Computed values

compound & case & functional & remark & result \\
\hline
SiO₂/GaN (polar faces) & Ga atom (bonded to 1 F at 1.76 Å and 3 N at 1.91 to 1.94 Å; bonded to the added F; 0.9 Å into the GaN from the interface at the Ga face (0001) of GaN) at a Ga dangling bond (backed by three N) with added F (charge 0; at the interface at the Ga face (0001) of GaN) in a stack & r²SCAN ΔSCF on HSE06 geometries & atoms' shifts narrowly missed their lab check; one small model of the interface & Ga 2p CLS vs. the same atom with the defect absent 0.28 eV \\
amorphous phase of In-Ga-Zn-O with 1:2:1 cation stoichiometry & Ga atom (with a share of the trapped electrons; neighbours O at 1.91, 1.92 and 1.95 Å; nearest metal In at 2.67 Å; 1.71 Å from the defect) at an O vacancy with one H 3.5 Å away (charge -1; as H on metal; the missing O was bonded to 1 In and 2 Ga; the metals nearest to the vacant site are In at 1.5 Å, Ga at 1.7 Å, In at 2.6 Å, Ga at 2.9 Å and Ga at 3.2 Å) & LAK ΔSCF on r²SCAN geometries & not checked against measurements; a learned potential made the glass; metals trap two of the electrons, and in HSE06 such forms are almost never as stable as charge +1; without the cell's charged background, about 0.2 eV higher per unit of positive charge & Ga 2p core-level binding energy shift relative to the Ga average in the defect-free film -0.77 eV \\
monoclinic ZrO₂ & Cl(O)–Ga(Zr) complex, charge -2, on the O site with 3 Zr at 2.05 to 2.16 Å, atom: Ga with 3 O at 1.89 to 2.24 Å, 1 Cl at 2.54 Å and 1 Zr at 2.87 Å, part of the defect & PBEsol ΔSCF on r²SCAN geometries & such values missed their lab check, which had only other elements & ΔE_B(Ga 2p) relative to Ga_Zr (q = -1) -1.01 eV \\
amorphous phase of In-Ga-Zn-O with 3:2:1 cation stoichiometry & Ga atom (with a share of the trapped electrons; neighbours O at 1.88, 1.89 and 1.98 Å; nearest metal Ga at 2.54 Å; 4.27 Å from the defect) at an O vacancy holding one H (charge -1; as H on metal; the missing O was bonded to 2 In and 2 Ga; nearest metals Ga at 1.7 Å, Ga at 1.9 Å, In at 2.9 Å, In at 3.4 Å and In at 3.4 Å) & LAK ΔSCF on r²SCAN geometries & not checked against measurements; a learned potential made the glass; it may ionize in a larger cell; metals trap two of the electrons, and in HSE06 such forms are almost never as stable as charge +1; includes a lasting rearrangement of the glass; without the cell's charged background, about 0.2 eV higher per unit of positive charge & Ga 2p core-level binding energy shift relative to the Ga average in the defect-free film -0.61 eV \\
amorphous indium gallium oxide with an atomic In:Ga ratio of 1:1 & Ga atom (with a share of the trapped electrons; neighbours O at 1.93, 1.96 and 2.00 Å; nearest metal In at 2.80 Å; 1.57 Å from the defect) at an O vacancy (charge 0; the missing O was bonded to 3 In and 1 Ga; nearest metals Ga at 1.6 Å, In at 2.1 Å, In at 2.6 Å, In at 2.6 Å and Ga at 3.6 Å) & LAK ΔSCF on r²SCAN geometries & not checked against measurements; a learned potential made the glass & Ga 2p core-level binding energy shift relative to the Ga average in the defect-free film -0.10 eV \\
amorphous gallium zinc oxide with an atomic Ga:Zn ratio of 5:1 & Ga atom (with a share of the trapped electrons; neighbours O at 1.89, 1.94 and 2.00 Å; nearest metal Ga at 2.41 Å; 2.54 Å from the defect) at interstitial H (charge -1; as a hydroxyl; nearest metals Zn at 2.5 Å, Ga at 2.5 Å, Ga at 2.6 Å, Ga at 2.6 Å and Ga at 2.8 Å) & r²SCAN ΔSCF & not checked against measurements; a learned potential made the glass; metals trap two of the electrons; without the cell's charged background, about 0.2 eV higher per unit of positive charge & Ga 2p core-level binding energy shift relative to the Ga average in the defect-free film -0.06 eV \\
amorphous In-Ga-Zn oxide (In:Ga:Zn = 1:3:6) & Ga atom (with a share of the trapped electrons; neighbours O at 1.86, 1.90 and 1.98 Å; nearest metal Ga at 2.43 Å; 1.47 Å from the defect) at an O vacancy (charge 0; the missing O was bonded to 2 Ga and 1 Zn; nearest metals Ga at 1.5 Å, Ga at 1.6 Å, Zn at 2.4 Å, Ga at 3.3 Å and Zn at 3.5 Å) & LAK ΔSCF on r²SCAN geometries & not checked against measurements; a learned potential made the glass & Ga 2p core-level binding energy shift relative to the Ga average in the defect-free film -0.10 eV \\
amorphous indium gallium oxide with an atomic In:Ga ratio of 1:5 & Ga atom (with a share of the trapped electrons; neighbours O at 1.92, 1.93, 1.97 and 2.11 Å; nearest metal Ga at 2.50 Å; 1.78 Å from the defect) at an O vacancy holding one H (charge -1; as H on metal; the missing O was bonded to 3 Ga; nearest metals Ga at 1.8 Å, Ga at 1.8 Å, Ga at 2.0 Å, Ga at 3.3 Å and Ga at 3.6 Å) & HSE06 ΔSCF on r²SCAN geometries & not checked against measurements; a learned potential made the glass; metals trap two of the electrons, and in HSE06 such forms are almost never as stable as charge +1; without the cell's charged background, about 0.2 eV higher per unit of positive charge & Ga 2p core-level binding energy shift relative to the Ga average in the defect-free film -0.90 eV \\